| formula | case | functional | near-Fermi-level density of states (DOS, window half-width ≈ 0.2 eV) [states/eV per atom] |
|---|---|---|---|
| Ta4WRu | (110) film, about 9 Å thick | DFT-PBEsol | 0.808 |